Computed values

amorphous indium-zinc oxide (1:5 In:Zn), O atom (bonded to 4 Zn; 2.92 Å from the defect) at an O vacancy holding one H (charge -1; as H on metal; the missing O was bonded to 4 Zn; nearest metals Zn at 1.8 Å, Zn at 1.9 Å, Zn at 2.2 Å, Zn at 2.8 Å and Zn at 3.4 Å); LAK on r²SCAN geometries (remark: such values missed their lab check; a learned potential made the glass; it may ionize in a larger cell; metals trap two of the electrons, and in HSE06 such forms are almost never as stable as charge +1); ¹⁷O quadrupole coupling constant (C_Q) -2.34 MHz
a-InGaZnO4 at a low density of 4.75 g/cm³, O atom (bonded to 2 In, 1 Ga and 1 Zn; 2.87 Å from the defect) at an O vacancy holding one H (charge -1; as H on metal; the missing O was bonded to 2 In, 1 Ga and 1 Zn; nearest metals Zn at 2.1 Å, Ga at 2.2 Å, In at 2.6 Å, Ga at 3.2 Å and In at 3.2 Å); HSE06 on r²SCAN geometries (remark: such values missed their lab check; a learned potential made the glass; it may ionize in a larger cell; metals trap two of the electrons, and in HSE06 such forms are almost never as stable as charge +1; includes a lasting rearrangement of the glass); ¹⁷O quadrupole coupling constant (C_Q) 3.12 MHz
Ga2O3 (amorphous), O atom (bonded to 3 Ga; 3.39 Å from the defect) at interstitial H (charge -1; as a hydroxyl; nearest metals Ga at 2.5 Å, Ga at 2.5 Å, Ga at 2.8 Å, Ga at 3.0 Å and Ga at 3.0 Å); LAK on r²SCAN geometries (remark: such values missed their lab check; a learned potential made the glass; metals trap two of the electrons, and in HSE06 such forms are almost never as stable as charge +1; includes a lasting rearrangement of the glass); ¹⁷O quadrupole coupling constant (C_Q) 3.86 MHz
amorphous In-Ga-Zn oxide (In:Ga:Zn = 2:1:1), O atom (bonded to 3 In; 3.94 Å from the defect) at an O vacancy holding one H (charge -1; as H on metal; the missing O was bonded to 1 In, 1 Ga and 1 Zn; nearest metals In at 2.2 Å, In at 2.6 Å, Ga at 3.3 Å, Zn at 3.6 Å and Ga at 3.8 Å); LAK on r²SCAN geometries (remark: such values missed their lab check; a learned potential made the glass; it may ionize in a larger cell; metals trap two of the electrons, and in HSE06 such forms are almost never as stable as charge +1; includes a lasting rearrangement of the glass); ¹⁷O quadrupole coupling constant (C_Q) 2.61 MHz
In-Ga-Zn oxide (amorphous, 1:1:2 metal atomic ratio), O atom (bonded to 2 Ga and 1 Zn; 3.22 Å from the defect) at interstitial H (charge +1; as a hydroxyl; nearest metals Zn at 2.5 Å, Zn at 2.6 Å, Zn at 2.6 Å, Zn at 2.9 Å and Zn at 3.0 Å); HSE06 on r²SCAN geometries (remark: such values missed their lab check; a learned potential made the glass; includes a lasting rearrangement of the glass); ¹⁷O quadrupole coupling constant (C_Q) 6.38 MHz
amorphous gallium-zinc oxide (2:1 Ga:Zn), O atom (bonded to 2 Ga and 1 Zn; 2.60 Å from the defect) at an O vacancy holding one H (charge -1; as H on metal; the missing O was bonded to 3 Ga; nearest metals Ga at 1.9 Å, Ga at 1.9 Å, Ga at 2.3 Å, Zn at 3.2 Å and Ga at 3.3 Å); r2SCAN (remark: such values missed their lab check; a learned potential made the glass; metals trap two of the electrons, and in HSE06 such forms are almost never as stable as charge +1); ¹⁷O quadrupole coupling constant (C_Q) 5.21 MHz; asymmetry parameter of the nuclear quadrupole interaction 0.81
amorphous indium-gallium oxide (1:1 In:Ga), O atom (bonded to 2 In and 2 Ga at 1.85 to 2.34 Å), melt-quench model no. 2, without defects; r²SCAN with semicore states (remark: such values missed their lab check; a learned potential made the glass); ¹⁷O quadrupole coupling constant (C_Q) 4.01 MHz
amorphous indium-gallium oxide (2:1 In:Ga), O atom (bonded to 2 In and 2 Ga; 3.55 Å from the defect) at interstitial H (charge +1; as a hydroxyl; nearest metals In at 2.4 Å, In at 2.6 Å, In at 2.7 Å, In at 2.7 Å and Ga at 2.9 Å); HSE06 on r²SCAN geometries (remark: such values missed their lab check; a learned potential made the glass; the sign means little, as η is near 1); ¹⁷O quadrupole coupling constant (C_Q) -2.56 MHz